First-principles data

Within r²SCAN+U, NaLiMn(CO3)(PO4) in P21 is found to have a formation energy per atom of -2.20 eV/atom. Within r2SCAN, Al$_4$Ga$_2$NiY in P4/mmm, tetragonal is found to have a formation energy per atom of -0.54 eV/atom. Within r2SCAN, BiLaSr$_2$O$_6$ in C2/m, monoclinic is found to have a formation energy per atom of -2.57 eV/atom. AlAuPd in P-62m, hexagonal was studied in r2SCAN, where its formation energy per atom equals -0.62 eV/atom. IrMoTaHf in F-43m, cubic was studied in r2SCAN, where its formation energy per atom equals -0.61 eV/atom. CaLa2Pt in R3m was studied in r2SCAN, where its formation energy per atom equals -0.61 eV/atom. Within r2SCAN, AlPrSi$_2$ in P-3m1, trigonal is found to have a formation energy per atom of -0.52 eV/atom. Within r2SCAN, RuNi$_3$Ge$_2$ in Pmc2$_1$, orthorhombic is found to have a formation energy per atom of -0.24 eV/atom.